DFT results

Q: What does r²SCAN+rVV10 with HSE06 band edges give for a Rh-on-Zn substitution in zinc telluride (F-43m) (remark: spin-orbit coupling matters here, and is left out; less sure for a partly filled d or f shell)?
A: The trap level Et − Ev (0/+) is 0.35 eV, the trap depth Ec − Et (0/+) is 1.97 eV, the trap level Et − Ev (-/0) is 1.24 eV and the trap depth Ec − Et (-/0) is 1.08 eV.

Task: estimate the r²SCAN+rVV10 result for AlN in the flat-layer P6_3/mmc-type hexagonal structure (planarity imposed), with In on 8.33% and Y on 8.33% of cation sites (cell and ions relaxed to zero stress, single Al40In4Y4N48 SQS cell) (remark: not checked against measurements).
Answer: lattice constant a 3.381 Å and c-axis length 4.333 Å

Q: What does RPBE//r²SCAN+rVV10 give for Si(111)-(2×2) with adatoms and rest atoms and 2.0 HCl nm⁻² adsorbed on the initially clean surface (1.53 nm² slab cell) (remark: a rebuilt layer, which a real surface needn't reach; r2SCAN+rVV10 missed its lab check on level shifts)?
A: The modification-induced vacuum level shift, measured against the potential deep inside the slab is 0.26 eV.

Task: estimate the TASK result for V_O–2H complex near the interface of a-SiO2 on a-InGaZnO4 (2.2 Å from interface 2 on the amorphous InGaZnO4 side) (remark: one site in one model; the glass itself may hold the carrier; the passivant doesn't stay bonded at the defect; a nearby site is lower; a lower state of another sort isn't counted; includes a wider rearrangement of the stack; an unsure charge correction; the same calculation in HSE06 missed its lab check).
Answer: (+4/+2) charge transition level above the a-InGaZnO4 VBM 1.94 eV

Task: estimate the HSE06 on r²SCAN geometries result for a Zn atom (bonded to 4 O; 3.87 Å from the defect) at an O vacancy holding one H (charge -1; as H on metal; the missing O was bonded to 2 Ga and 1 Zn; nearest metals Ga at 1.9 Å, Zn at 2.1 Å, Ga at 2.6 Å, Zn at 3.0 Å and Zn at 3.1 Å) in amorphous GaZnO_x (Ga/Zn = 1/1) (remark: such values missed their lab check; a learned potential made the glass; metals trap two of the electrons).
Answer: ⁶⁷Zn NMR quadrupolar coupling parameter C_Q 32.9 MHz

Q: What does RPBE//rev-vdW-DF2 give for HCOOH* → HCOO* + H* on Rh(111) with 2.5 Me-amd per nm² (1.57 nm² cell, Me-amd: N,N'-dimethylacetamidinate) (remark: not checked against measurements)?
A: The reaction energy for separately adsorbed reactants and products is -0.05 eV.

Task: estimate the rev-vdW-DF2 result for an ordered monolayer of the phosphonic acid C11H26NO3P (R-PO(OH)2 → RPO3H* + ½ H2, R = 11-aminoundecyl) on clean TiN(100) (grafting density 3.74 molecules/nm², 1 per simulation cell) (remark: this kind of calculation missed its lab check; such tilts were far too large).
Answer: cant angle of the chains from the surface normal 49 °

Task: estimate the LAK on r²SCAN geometries result for Cd-doped GaSb (F-43m, 2.7×10²⁰ cm⁻³, 1.56% of Ga sites substituted) (periodically arranged neutral impurities, cell dimensions from r2SCAN+rVV10 for the undoped crystal, no spin-orbit interaction) (remark: the same calculation in HSE06 missed its lab check).
Answer: calculated doped-minus-undoped band gap difference using the host-like band edges -0.036 eV